{"compound": "molecular O2 interstitial defect in amorphous InZnO (In/Zn = 2/1)", "system": "averaged over sites bordering voids, Fermi level at the bottom of the conduction band, O2 gas as reference", "method": "DD-PBE0", "remark": "a learned potential made the glass; not checked against measurements, and a related check on crystals missed; without dispersion", "energy required to form the defect in charge state 0 [eV]": 1.35, "energy required to form the defect in charge state -1 [eV]": 0.45, "energy required to form the defect in charge state -2 [eV]": -0.10}
{"compound": "AlCl3 on clean monoclinic HfO2(001)", "system": "molecular adsorption, coverage 0.95 nm⁻²", "method": "r2SCAN+rVV10", "remark": "the surface is metastable, as it has a lower form; at best metastable, as a reacted form is lower in r2SCAN+rVV10", "shortest bond from adsorbate Cl to surface Hf [Å]": 2.54, "shortest bond from adsorbate Al to surface O [Å]": 1.83, "maximum change in Al–Cl bond length upon adsorption [Å]": 0.326}
{"compound": "amorphous In-Ga-Zn oxide (In:Ga:Zn = 4:1:1)", "system": "In atom (bonded to 5 O at 2.06 to 2.27 Å), defect-free, quenched sample 1", "method": "LAK on r2SCAN geometries", "remark": "such values missed their lab check, which had only other elements; a learned potential made the glass; the sign means little, as η is near 1", "¹¹⁵In C_Q [MHz]": 135}
{"compound": "atomic H adsorbate on the Mo(110) slab", "system": "H at its most stable site, 1.8 atoms/nm²", "method": "RPBE on rescaled rev-vdW-DF2 geometries", "remark": "the same calculation in rev-vdW-DF2 missed its lab check on pure metals", "dissociative adsorption energy of gaseous H2 per H atom (negative for exothermic adsorption) [eV]": -0.58}
{"compound": "hydroxylated α-Al2O3(0001) surface with 15.3 bridging OH groups per nm²", "system": "Br atom (bonded to Hf; accepting 2 H bonds from O; one of 4 alike) of intact adsorbed HfBr4, at a coverage of 0.73/nm²", "method": "HSE06 ΔSCF on r2SCAN+rVV10 geometries", "remark": "its lab check passed, but had no case like this", "Br 3d5/2 XPS binding energy referred to the vacuum level of the surface before adsorption and calibrated to a single measured peak [eV]": 72.37}
{"compound": "reaction CHCHCHCCHO* + O* → CHCHCHCCO* + OH* on the Cu(111) surface", "method": "harmonic transition-state theory on RPBE//rev-vdW-DF2", "base-10 logarithm of the per-site forward rate constant in s⁻¹ at 200 °C and unit coverages": -1.1, "base-10 logarithm of the per-site forward rate constant in s⁻¹ at 300 °C and unit coverages": 1.5, "base-10 logarithm of the per-site forward rate constant in s⁻¹ at 400 °C and unit coverages": 3.3, "log10 of the reverse rate coefficient in s⁻¹ per surface site at 300 °C, for unit coverages of the reacting species": -0.6}
{"compound": "β-Si3N4", "space_group": "P63/m", "system": "interstitial N, charge 0, spin 1/2, about Cs symmetry, nucleus: Si with 5 N at 1.74 to 1.83 Å, 1.83 Å from the atom with the most spin", "method": "PBEsol on HSE06 geometries", "Voronoi spin population of the atom [electrons]": 0.004}
{"compound": "one N atom replacing one O atom in amorphous In-Ga oxide (In:Ga atomic ratio 3:1)", "system": "first shell of the O site before the defect is introduced: Ga at 1.95 Å, In at 2.14, 2.26 and 2.45 Å", "method": "r2SCAN meta-GGA", "remark": "a learned potential made the glass; not checked against measurements, and a related check on crystals missed; one site in one model", "ΔE for filling V_O with ½N2 (q = 0 → -1, EF = E_CBM, negative if favorable) [eV]": 0.80, "ΔE for filling V_O with ½N2 (q = +2 → -1, EF = E_CBM, negative if favorable) [eV]": 1.49}
{"compound": "gas-phase reaction Y(OtBu)3 → Y(OH)(OtBu)2 + Me2C=CH2", "method": "CCSD(T)//PBE0-D3(BJ)", "remark": "not checked against measurements", "ΔH‡ (298 K), one step [kJ/mol]": 280.2}
{"compound": "wurtzite GaN containing 16.7 at.% boron relative to total cations", "system": "(0001) film, equibiaxial strain -1%, one SQS realization (Ga40B8N48), single polarization domain", "method": "r2SCAN+rVV10", "remark": "not checked against measurements; functionals disagree widely", "piezoelectric stress constant e33 [C m⁻²]": -0.04}
{"compound": "a free-standing (010) film of 6 cation layers cut from monoclinic (P21/c) Hf0.5Zr0.5O2", "system": "Hf and Zr in alternate planes, with 4 H2O taken up on each face per 27 Å² cell", "method": "one-shot HSE06 on r2SCAN+rVV10 orbitals and geometries", "remark": "this method missed its lab check; some molecules are loosely bound and turn easily; sensitive to the arrangement of H; the k-mesh can miss a band edge", "bulk-referenced ionization potential on the side with the higher vacuum level [eV]": 7.55, "ionisation energy from the bulk band edge (face with the lower vacuum level) [eV]": 6.37}
{"compound": "amorphous InGaZnO4 (cooled at 270 K/ps)", "system": "O atom (bonded to 1 In and 2 Ga; 3.90 Å from the defect) at an O vacancy holding one H (charge -1; as H on metal; the missing O was bonded to 1 In and 3 Zn; nearest metals In at 1.6 Å, In at 1.8 Å, Zn at 2.0 Å, Zn at 3.6 Å and In at 3.9 Å)", "method": "HSE06 on r2SCAN geometries", "remark": "such values missed their lab check; a learned potential made the glass; metals trap two of the electrons, and in HSE06 such forms are almost never as stable as charge +1; includes a lasting rearrangement of the glass", "nuclear quadrupole coupling constant C_Q of ¹⁷O [MHz]": 5.45}
{"compound": "wurtzite AlN with In on 8.33% of the cation sites and Y on 8.33% of the cation sites", "system": "stress-free, one quasi-random Al40In4Y4N48 cell", "method": "r2SCAN meta-GGA", "remark": "not checked against measurements", "lattice parameter a [Å]": 3.202, "c lattice parameter [Å]": 5.100}
{"compound": "gas-phase DEA pathway from RhH(PF3)3 to the fragment anion PF3⁻ and its neutral counterpart RhH(PF3)2", "method": "B2GP-PLYP-D3(BJ)//ωB97X-D3(BJ)", "remark": "not checked against measurements", "thermodynamic threshold (T = 0 K) [eV]": 2.22}
{"compound": "amorphous SiO2 with 4.1 OH per nm²", "system": "reaction O-H* + Hf(MeCp)2Me(OMe) → O-Hf(MeCp)2Me* + MeOH (Hf(MeCp)2Me(OMe) = methoxo(methyl)bis(methylcyclopentadienyl)hafnium) at a full inhibitor layer of (dimethylamino)trimethylsilane (bound by SiMe3(NMe2) + H* → SiC3H9* + C2H7N; 2.8 per nm²), less one molecule per cell,, 1.45 nm² cell", "method": "rev-vdW-DF2//r2SCAN+rVV10", "remark": "not checked against measurements; an unconfirmed saddle; one patch of a glass that a learned potential made; the slab has a lower form", "transition-state energy referenced to the reactants at infinite separation [eV]": -0.03, "surface reaction barrier starting from the adsorbed state [eV]": 0.82, "transition-state destabilization by the inhibitor (positive if raised), inhibited minus uninhibited surface at their respective best sites [eV]": 0.69}
{"compound": "Co adatom on a free-standing 1H-MoSe2 monolayer with a V_Se2 column vacancy (top and bottom Se of the same column missing)", "method": "rev-vdW-DF2 on r2SCAN+rVV10 geometries", "remark": "not checked against measurements; assumes that the spin changes freely; leaving the opening costs more", "through-plane migration barrier across the sheet from the landing site [eV]": 0.71}